Simulation summary

PBE+D3(BJ) gives barium gallium arsenide (BaGa$_{2}$As$_{2}$) [P2$_{1}$/c, no. 14] (remark: doubtful: it includes the strain energy of another functional's geometry) an E$_{form}$ of -0.7 eV atom⁻¹.